Simulation summary

1. monoclinic LaScNiS3 (#11), point defect Cl_S (4-fold site), 1/12 substitution: HSE06 calculated gap between filled and empty levels 0.000 eV
2. LTO La2CuO4, point defect Al_Cu, 1/4 substitution: optB88-vdW (remark: doubtful: it includes the strain energy of another functional's geometry) substitution energy -5.4 eV
3. hexagonal CoCuIn2 (#191), point defect Cu_In^× (next to 6 Co), 36-site supercell, all Δμ = 0 relative to the elemental phases: r²SCAN+rVV10 defect formation energy 1.5 eV
4. sinoite (Si2N2O), point defect Pt_Si, 1/16 substitution: HSE06 lattice constant a 8.938 Å, lattice constant b 5.519 Å, lattice constant c 4.871 Å, mean distance from the doped site to its 4 nearest neighbours 1.975 Å, change in volume per atom 0.881 %
5. orthorhombic Ag5Al7 (#65): r²SCAN lattice constant a 5.836 Å, lattice constant b 17.15 Å, lattice constant c 3.928 Å
6. BaAgSn (P213), (001) surface, 7.3 Å film: PBEsol surface energy 0.5 J/m2
7. hexagonal PdPtSn (#189), point defect Zn_Sn (next to 6 Pd and 3 Pt), 1/9 substitution: r²SCAN substitution energy 0.4 eV
8. tetragonal MgLa2YO (#123), point defect La_Mg^×, 40-site supercell, all Δμ = 0 relative to the elemental phases: PET-OMAD-S (machine-learned potential) defect formation energy 0.3 eV